Simulation summary

Y3Pt2Ga9 (Immm), (011) surface, ending in Ga over Ga and Y and, on the other side, ending in Ga over Y by r2SCAN meta-GGA => mean surface energy γ 1.15 J m-2, tensile surface stress averaged over both faces and all in-plane directions 1.4 N/m
Ir4Ge5 (P-4c2), (100) surface, ending in Ge over Ge and Ge and, on the other side, ending in Ge over Ge and 4 Ir by r2SCAN meta-GGA => mean surface energy γ 1.93 J m-2, tensile surface stress averaged over both faces and all in-plane directions 1.6 N/m
EuGe2 (Cmmm), (001) surface, ending in 2 Ge over Eu and, on the other side, ending in Eu over 2 Ge by r2SCAN meta-GGA => mean surface energy γ 1.12 J m-2, tensile surface stress averaged over both faces and all in-plane directions 0.9 N/m
MgCr3(SO4)6 (R3), (10-11) surface, outermost layer 2 O, subsurface Mg, half a layer of O and S and, on the other side, outermost layer half a layer of O, subsurface 2 O by r2SCAN meta-GGA => mean surface energy γ 0.80 J m-2, tensile surface stress averaged over both faces and all in-plane directions 0.2 N/m
layered perovskite Sr2RuO4, (101) surface, outermost layer half a layer of Sr, subsurface O by r2SCAN meta-GGA => mean surface energy γ 1.25 J m-2, tensile surface stress averaged over both faces and all in-plane directions 0.7 N/m
La6ZnGe2S14 (P3), (11-20) surface, outermost layer La, subsurface La and S and, on the other side, outermost layer La, subsurface LaS by r2SCAN meta-GGA => mean surface energy γ 0.77 J m-2, offset of the empty surface band minimum below the bulk CBM 0.61 eV, tensile surface stress averaged over both faces and all in-plane directions 0.3 N/m
Cs2Al2As2O7 (Imm2), (011) surface, outermost layer half a layer of O, subsurface Cs by r2SCAN meta-GGA => mean surface energy γ 0.86 J m-2, tensile surface stress averaged over both faces and all in-plane directions 0.2 N/m
lanthanum copper ruthenium oxide (LaCu3Ru4O12) (Im-3), (211) surface, outermost layer O, subsurface LaRu (out of LaCuRu2), O, O and O and, on the other side, outermost layer O, subsurface CuRu (out of LaCuRu2) and O by r2SCAN meta-GGA => mean surface energy γ 1.52 J m-2, tensile surface stress averaged over both faces and all in-plane directions 0.9 N/m
cesium vanadium fluoride (CsVF4) (P2/c), (10-1) surface, outermost layer half a layer of Cs2F2, subsurface 3 F by r²SCAN+U => mean surface energy γ 0.48 J m-2, energy of occupied surface states above the valence band maximum 0.68 eV, offset of the empty surface band minimum below the bulk CBM 0.26 eV, tensile surface stress averaged over both faces and all in-plane directions 0.2 N/m
RhPtIn4 intermetallic (P4/mmm), (100) surface, outermost layer RhIn2, subsurface PtIn2 and, on the other side, outermost layer PtIn2, subsurface RhIn2 by r2SCAN meta-GGA => mean surface energy γ 1.00 J m-2, tensile surface stress averaged over both faces and all in-plane directions 1.0 N/m
CaPd5 (P6/mmm), (10-11) surface, ending in half a plane of Pd over Pd and Pd and, on the other side, ending in half a plane of Pd over CaPd2 by r2SCAN meta-GGA => mean surface energy γ 1.48 J m-2, tensile surface stress averaged over both faces and all in-plane directions 1.3 N/m
copper zirconium sulfide (CuZr2S4) (Fd-3m), (100) surface, outermost layer Cu, subsurface Zr2S4 and, on the other side, outermost layer Zr2S4, subsurface Cu by r2SCAN meta-GGA => mean surface energy γ 0.67 J m-2, tensile surface stress averaged over both faces and all in-plane directions 0.1 N/m
LaNiPtGa2 (P4/nmm), (001) surface, ending in Ga over 2 Ni and, on the other side, ending in La over Pt by r2SCAN meta-GGA => mean surface energy γ 1.33 J m-2, tensile surface stress averaged over both faces and all in-plane directions 1.6 N/m
BaMg2PtAg intermetallic (I4mm), (101) surface, outermost layer Mg, subsurface Ag and, on the other side, outermost layer Ba, subsurface Mg by r2SCAN meta-GGA => mean surface energy γ 0.83 J m-2, tensile surface stress averaged over both faces and all in-plane directions 0.8 N/m
MoAl5 intermetallic (R-3c), (0001) surface, outermost layer MoAl2, subsurface 3 Al and, on the other side, outermost layer 3 Al, subsurface MoAl2 by r2SCAN meta-GGA => mean surface energy γ 1.60 J m-2, tensile surface stress averaged over both faces and all in-plane directions 4.1 N/m
hafnium germanide (Hf5Ge3) (P6_3/mcm), (10-11) surface, outermost layer Ge, subsurface Hf and, on the other side, outermost layer 2 Hf, subsurface Ge by r2SCAN meta-GGA => mean surface energy γ 2.06 J m-2, tensile surface stress averaged over both faces and all in-plane directions 2.0 N/m